First-principles data

When Na4SnO4 in Cmcm is calculated with r2SCAN with spin–orbit coupling, the valence spin splitting is 0.00 meV, the valence spin splitting coefficient α is 0.00 eV Å, the conduction spin splitting is 0.00 meV and the conduction spin splitting coefficient α is 0.00 eV Å.